Calculated properties

Crystal & Case & Functional & Remark & Result \\
\hline
amorphous SiO₂ surface bearing 4.1 OH groups per nm² & GaCl3 adsorbed on a full inhibitor layer of (dimethylamino)trimethylsilane (bound by SiMe3(NMe2) + H* → SiC3H9* + C2H7N; 2.8 per nm²), 1.45 nm² cell, gas at 10 Pa & transition-state theory on HSE06-D3(BJ)//r²SCAN+rVV10 & not checked against measurements; one patch of a glass that a learned potential made; the slab has a lower form; with estimated vibrations & log10 θ_mol,eq (fractional, non-reactive) at 250 °C -6.3 \\
bare Cu(100) & MoCl5 adsorbed on a full inhibitor layer of (dimethylamino)trimethylsilane (bound by SiMe3(NMe2) → SiC5H14N* + ½ H2; 2.0 per nm²), 1.01 nm² cell, gas at 10 Pa & transition-state theory on r²SCAN+rVV10 & not checked against measurements; the adsorbed precursor is ionized, so this holds only at about one per cell; with estimated vibrations & log10 θ_mol,eq (fractional, non-reactive) at 400 °C 0.0 \\
Si₀.₅Ge₀.₅(100)-2×1 surface with one hydrogen atom bonded to each end of every dimer & tetrakis(ethylmethylamido)hafnium adsorbed, 1.22 nm² cell, gas at 10 Pa & transition-state theory on HSE06-D3(BJ)//r²SCAN+rVV10 & not checked against measurements; crowded by its periodic images; one random arrangement of the alloy & log10 θ_mol,eq (fractional, non-reactive) at 250 °C -6.4 \\
amorphous HfO₂ surface bearing 6.7 OH groups per nm² & HfCl4 adsorbed on a full inhibitor layer of methanethiol (bound by MeSH + OH* → CH3S* + H2O; 3.3 per nm²), less one molecule per cell,, 1.19 nm² cell, gas at 10 Pa & transition-state theory on HSE06-D3(BJ)//r²SCAN+rVV10 & not checked against measurements; one patch of a glass that a learned potential made; with estimated vibrations & log10 θ_mol,eq (fractional, non-reactive) at 250 °C 0.0 \\
bare W(110) slab & MoOCl4 adsorbed on a full inhibitor layer of aniline (bound by aniline → C6H6N* + ½ H2; 2.7 per nm²), less one molecule per cell,, 1.48 nm² cell, gas at 10 Pa & transition-state theory on r²SCAN+rVV10 & not checked against measurements; with estimated vibrations & log10 θ_mol,eq (fractional, non-reactive) at 400 °C 0.0 \\
clean TiN(100) & Mo(CO)6 adsorbed on a full inhibitor layer of acetic acid (bound by AcOH → C2H3O2* + ½ H2; 5.6 per nm²), less one molecule per cell,, 1.78 nm² cell, gas at 10 Pa & transition-state theory on r²SCAN+rVV10 & not checked against measurements; with estimated vibrations & log10 θ_mol,eq (fractional, non-reactive) at 250 °C -6.1 \\
bare Mo(110) slab & H2 adsorbed on a full inhibitor layer of HCOOH (bound by HCOOH → CHO2* + ½ H2; 7.2 per nm²), 1.54 nm² cell, gas at 10 Pa & transition-state theory on optB88-vdW//r²SCAN+rVV10 & r2SCAN+rVV10 missed its lab check on layers' densities and losses & log10 θ_mol,eq (fractional, non-reactive) at 250 °C -7.6 \\
a-MoO₃ with 4.1 OH/nm² (Mo native oxide model) & bis(ethylcyclopentadienyl)ruthenium adsorbed on a full inhibitor layer of 3-hexyne (bound by hexyne + H* → C6H11*; 2.7 per nm²), less one molecule per cell,, 1.46 nm² cell, gas at 10 Pa & transition-state theory on HSE06-D3(BJ)//r²SCAN+rVV10 & not checked against measurements; one patch of a glass that a learned potential made; with estimated vibrations & log10 θ_mol,eq (fractional, non-reactive) at 250 °C -7.1 \\
bare Ru(0001) slab & bis(acetylacetonato)dicarbonylruthenium adsorbed on a full inhibitor layer of acetic acid (bound by AcOH → C2H3O2* + ½ H2; 7.6 per nm²), 1.57 nm² cell, gas at 10 Pa & transition-state theory on optB88-vdW//r²SCAN+rVV10 & not checked against measurements; with estimated vibrations & log10 θ_mol,eq (fractional, non-reactive) at 250 °C -8.9 \\
a-Al₂O₃ (7.2 OH/nm²) bearing O-Ru(C₆H₆)(chd·H)* formed by O-H* + Ru(C₆H₆)(chd) → O-Ru(C₆H₆)(chd·H)* & H2 adsorbed, 1.11 nm² cell, gas at 10 Pa & transition-state theory on ωB97M-V//r²SCAN+rVV10 & not checked against measurements; one patch of a glass that a learned potential made; the slab has a lower form & log10 θ_mol,eq (fractional, non-reactive) at 250 °C -7.5 \\
amorphous WO₃ slab with a surface OH density of 4.1 per nm², modeling the native oxide on tungsten & tetrakis(dimethylamido)molybdenum adsorbed, 1.46 nm² cell, gas at 10 Pa & transition-state theory on rev-vdW-DF2//r²SCAN+rVV10 & not checked against measurements; one patch of a glass that a learned potential made & log10 θ_mol,eq (fractional, non-reactive) at 250 °C -1.2 \\
amorphous Si3N4 with 4.3 NH2 and 4.3 NH per nm², carrying the product of RuCpEt(CO)2 → RuC9H10O2* (with new covalent bonds) & H2 adsorbed, 1.16 nm² cell, gas at 10 Pa & transition-state theory on HSE06-D3(BJ)//r²SCAN+rVV10 & not checked against measurements; one patch of a glass that a learned potential made; the reference surface relaxed to a lower form; the slab has a lower form & log10 θ_mol,eq (fractional, non-reactive) at 250 °C -7.7 \\
wurtzite CoO(0001) with 5.7 bridging OH per nm² (a model of native cobalt oxide) & bis(cyclopentadienyl)dimethylhafnium adsorbed, 1.40 nm² cell, gas at 10 Pa & transition-state theory on r²SCAN+rVV10 & not checked against measurements & log10 θ_mol,eq (fractional, non-reactive) at 250 °C -6.3 \\